DFT results

compound & case & functional & remark & core-level Si 2p3/2 binding energy (from the Fermi level, calibrated to one measured line) [eV] \\
\hline
clean Cu(111) surface & Si atom (in Br3Si; bonded to 3 Br, and to 3 Cu of the surface) of reacted SiBr4 (split into Br3Si (on Cu) and Br (on Cu)), adsorption density 1.14 nm⁻² & PBEsol ΔSCF on r²SCAN+rVV10 geometries & its lab check passed, but had no case like this; other products may be lower & 101.33 \\